At the rVV10 level, a neutral S vacancy (next to 3 Hf) in HfPt2S2Se4 (P3m1) (36-atom cell) shows a near-Fermi-level density of states (DOS, window half-width ≈ 0.4 eV) of 0.296 states/eV per atom.

At the DFT-HSE06 level, the K1 P2 Rb1 Zn2(112̄0) surface (P3̄m1, #164) (6.1 Å film) shows a theoretical direct gap Eg,dir of 1.786 eV.

At the DFT-HSE06 level, a neutral palladium vacancy defect (VPd) in Br4 Pd1 Tl2 (P4/mmm, #123) (28-atom cell) (remark: doubtful) shows a theoretical largest Eg near the Fermi energy of 1.651 eV.

At the DFT-r2SCAN level, the (001) surface of V10Mn (C2/m) (4.9 Å film) (remark: doubtful) shows a workfunction of 3.84 eV.

At the optB88-vdW level, Al7 Ni1 Ru6 (R3̄, #148) shows a near-Fermi-level density of states (DOS, window half-width ≈ 0.4 eV) of 0.674 states/eV per atom.

According to DFT-r2SCAN, a neutral arsenic vacancy defect (VAs) (site 1 of 3) in Al2 As3 In4 P3 (R3, #146) (24-atom cell) has an average outward displacement of the defect's nearest neighbors of -0.343 Å and a max. displacement of host atoms of 0.456 Å.

At the LMBJ level, CaGa2As2O7 (R32) (remark: doubtful) shows a harmonic average of the effective mass of holes over crystal directions of 3.930 mₑ.

According to DFT-r2SCAN, iridium substituting for silicon (IrSi) (site 2 of 5) in 15R-carborundum (R3m, #160) (1 in 20) has a length of lattice vector a of 3.096 Å, a cell length c of 37.94 Å, a mean dopant-site bond length (CN = 4) of 2.004 Å and a lattice volume change on a per-atom basis of 1.570 %.

According to DFT-r2SCAN, Ba4 In1 O1 (I4₁/a, #88) has an atomic volume of 44.5 A^3/atom.

According to DFT-HSE06, Ca1 Ir1 Sn3 (I4mm, #107) (remark: doubtful: it includes the strain energy of another functional's geometry) has a ΔEf of -0.43 eV atom⁻¹.

At the DFT-PBEsol level, the Pd4 V1 W1(110) surface (P4/mmm, #123) (7.7 Å film) shows a near-Fermi-level density of states (DOS, window half-width ≈ 0.2 eV) of 1.031 states/eV per atom.

According to TASK, a two-dimensional structure of Br6 Mn2 Pb1 (C2/m, #12) (1 layer) has an E_vac − E_VBM of 6.99 eV.

At the DFT-r2SCAN level, neutral antisite ruthenium on the lanthanum sublattice (RuLa) (site 3 of 3) in La5 Ru2 Sn1 (Fmmm, #69) (32-atom cell) shows a near-Fermi-level density of states (DOS, window half-width ≈ 0.4 eV) of 0.785 states/eV per atom.

At the r2SCAN+rVV10 level, a sheet of GeI2 (P63mc) (4 layers) shows a cleavage energy Ecl of 0.23 J/m².

At the DFT-PBEsol level, neutral antisite lanthanum on the gold sublattice (LaAu) in Au1 In5 La1 (P4/mmm, #123) (28-atom cell) shows a near-Fermi-level density of states (DOS, window half-width ≈ 0.4 eV) of 0.526 states/eV per atom.

According to PET-OMat-S (machine-learned potential), strontium gallium sulfide (SrGa₂S₄) (I422, #97) has an elastic constant C44 of 19.01 GPa, a highest Γ-point phonon frequency of the simulation cell of 379.6 cm-1, a polycrystalline Poisson's ratio ν (Hill average) of 0.254, a polycrystalline longitudinal elastic wave velocity vl of 4.251 km/s, a transverse sound velocity vt of the polycrystalline aggregate of 2.440 km/s and a Debye characteristic temperature from elastic data of 278.5 K.

According to DFT-r2SCAN, manganese substituting for nickel (MnNi) (5-fold site) in Ge4 Ir1 La2 Ni3 (P4̄m2, #115) (1 in 12) (remark: doubtful) has a substitutional energy of 1.01 eV.

At the DFT-r2SCAN level, the Ag1 In4 Y5(101) surface (P4/mmm, #123) (10.5 Å film) shows a mean NN distance of 3.130 Å, a distance between the top and bottom atomic planes of the slab of 9.784 Å and a shortest interatomic distance d_min of 2.979 Å.

According to HSE12s, the (100) surface of Ni6SnTe2 (I4mm) (7.5 Å film) has a workfunction of 4.57 eV.

According to DFT-PBEsol, Ag1 F6 K1 (R3̄m, #166) has an elastic constant C13 of 8.40 GPa, an elastic constant C33 of 42.06 GPa, an elastic constant C44 of 4.74 GPa, a polycrystalline Poisson's ratio ν (Hill average) of 0.329, a polycrystalline longitudinal elastic wave velocity vl of 2.714 km/s and a transverse sound velocity vt of the polycrystalline aggregate of 1.369 km/s.

At the r2SCAN+rVV10 level, a neutral Ta vacancy in TiTaCo2 (P4/mmm) (32-atom cell) shows a near-Fermi-level density of states (DOS, window half-width ≈ 0.4 eV) of 0.918 states/eV per atom.

At the vdW-DF-cx level, the Ag1 Bi1 F2 S1(110) surface (Cmcm, #63) (11.0 Å film) shows a CBM depth below vacuum of 3.36 eV.

According to DFT-r2SCAN, the (100) surface of RbMnSe2 (I-4m2) (3.9 Å film) has a theoretical band gap of 0.00 eV.

According to DFT (LDA), the As1 Ca1 Zn1(010) surface (C2/m, #12) (8.4 Å film) has a CBM depth below vacuum of 3.02 eV.